LAK ΔSCF on r2SCAN geometries predicts that a Ga atom (neighbours O at 1.86, 1.87 and 1.92 Å; H at 1.53 Å; nearest metal Ga at 2.94 Å; 1.53 Å from the defect) at interstitial H (charge -1; as H on metal; nearest metals Ga at 1.5 Å, Ga at 2.5 Å, In at 2.5 Å, Ga at 3.0 Å and Ga at 3.2 Å) in amorphous In-Ga oxide (In:Ga = 1:5) (remark: not checked against measurements; a learned potential made the glass; usually not the lowest form at this charge; includes a lasting rearrangement of the glass; without the cell's charged background, about 0.2 eV higher per unit of positive charge) has a Ga 2p binding energy relative to the average for gallium in the defect-free film of -0.50 eV.
HSE06 ΔSCF on r2SCAN geometries predicts that a Ga atom (neighbours O at 1.84, 1.86 and 1.96 Å; H at 1.57 Å; nearest metal In at 2.76 Å; 1.57 Å from the defect) at interstitial H (charge -1; as H on metal; nearest metals Ga at 1.6 Å, Ga at 2.5 Å, In at 2.7 Å, Ga at 3.2 Å and Ga at 3.8 Å) in InGaZnO$_{4}$ in a low-density amorphous state at 5.24 g/cm³ (remark: not checked against measurements; a learned potential made the glass; usually not the lowest form at this charge; without the cell's charged background, about 0.2 eV higher per unit of positive charge) has a Ga 2p binding energy relative to the average for gallium in the defect-free film of -0.14 eV.
LAK ΔSCF on r2SCAN geometries gives the nearest metal to an H on metal at interstitial H (charge -1) in amorphous indium gallium oxide with an atomic In:Ga ratio of 1:2 (remark: not checked against measurements; a learned potential made the glass; without the cell's charged background, about 0.2 eV higher per unit of positive charge; some sites include a lasting rearrangement of the glass; most sites probably have a lower form) an average Ga 2p chemical shift at 4 gallium sites from the mean gallium binding energy in the defect-free film of -0.40 eV, a lowest Ga 2p chemical shift from the mean gallium binding energy in the defect-free film (4 sites where the atom is gallium) of -0.65 eV, a Ga 2p chemical shift with respect to the average Ga 2p binding energy in the defect-free film, highest of 4 sites where that atom is gallium of 0.01 eV, an average In 3d chemical shift at 4 indium sites from the mean indium binding energy in the defect-free film of -0.21 eV, a lowest In 3d chemical shift from the mean indium binding energy in the defect-free film (4 sites where the atom is indium) of -0.75 eV and an In 3d chemical shift with respect to the average In 3d binding energy in the defect-free film, highest of 4 sites where that atom is indium of 0.31 eV.
r2SCAN ΔSCF gives a Ga atom (neighbours O at 1.85, 1.91 and 1.94 Å; H at 1.58 Å; nearest metal Ga at 2.69 Å; 1.58 Å from the defect) at interstitial H (charge -1; as H on metal; nearest metals Ga at 1.6 Å, Ga at 2.1 Å, Ga at 2.8 Å, Ga at 2.8 Å and Ga at 3.5 Å) in glassy Ga$_{2}$O$_{3}$ (remark: not checked against measurements; a learned potential made the glass; usually not the lowest form at this charge; without the cell's charged background, about 0.2 eV higher per unit of positive charge) a Ga 2p binding energy relative to the average for gallium in the defect-free film of -0.05 eV.
HSE06 ΔSCF on r2SCAN geometries gives a Ga atom (neighbours O at 1.80, 1.86 and 1.87 Å; H at 1.62 Å; nearest metal In at 3.01 Å; 1.62 Å from the defect) at an O vacancy holding one H (charge +1; as H on metal; the missing O was bonded to 1 In and 2 Ga; nearest metals Ga at 1.7 Å, In at 2.2 Å, Ga at 2.4 Å, Ga at 2.7 Å and Ga at 3.5 Å) in amorphous indium gallium oxide with an atomic In:Ga ratio of 3:1 (remark: not checked against measurements; a learned potential made the glass; without the cell's charged background, about 0.2 eV higher per unit of positive charge) a Ga 2p binding energy relative to the average for gallium in the defect-free film of 0.04 eV.
PBEsol ΔSCF on HSE06 geometries gives a Ga atom (bonded to 3 O at 1.80 to 1.83 Å and 1 N at 1.98 Å; 1.2 Å into the amorphous SiO2 from the interface at the N face (000-1) of Al0.25Ga0.75N) in a stack of SiO2 on the polar faces of Al0.25Ga0.75N (remark: atoms' shifts narrowly missed their lab check; one small model of the interface; includes this model's interface dipole) a Ga 2p core-electron binding energy shift (ΔCEBE), with the Al$_{0.25}$Ga$_{0.75}$N interior average set to zero of 0.26 eV, an initial-state (IS) term of the Ga 2p core-level shift (CLS) with the mean line inside the Al$_{0.25}$Ga$_{0.75}$N set to zero of -0.60 eV and an electronic relaxation contribution to the Ga 2p BE shift from the average over interior gallium atoms of the Al$_{0.25}$Ga$_{0.75}$N of 0.86 eV.
HSE06 ΔSCF on r2SCAN geometries gives interstitial Ru in wurtzite GaN (space group P63mc) (charge +2, atom: Ga with 4 N at 1.82 to 2.09 Å and 1 Ru at 2.30 Å, 2.3 Å from the defect) (remark: such values missed their lab check, which had only other elements) an E$_{B}$(Ga 2p) − E$_{B}$(Ga 2p, perfect crystal) of 1.42 eV.